{"compound": "amorphous HfO2 between TaN(001) electrodes", "system": "Ta atom (bonded to 6 N at 2.15 to 2.27 Å and 1 Ta at 2.85 Å; 4.3 Å into the electrode from the electrode's outer plane) in a stack", "method": "r²SCAN ΔSCF", "remark": "atoms' shifts narrowly missed their lab check; one small model of the interface", "ΔE_B(Ta 4f) relative to TaF5 vapor (solid referred to the Fermi level, vapor to the vacuum level) [eV]": -11.82, "Ta 4f core-level shift relative to the mean binding energy inside the electrode [eV]": -0.06}